Simulation summary

When an O atom (bonded to Ru; one of 3 alike) of intact adsorbed RuO4 on hydroxylated (001) face of monoclinic-phase HfO$_{2}$ bearing 7.6 bridging OH groups per square nanometer (coverage 0.95 per nm²) is calculated with r2SCAN on r2SCAN+rVV10 geometries, the range of initial-state O 1s core-level shifts among like atoms (max − min) is 0.20 eV.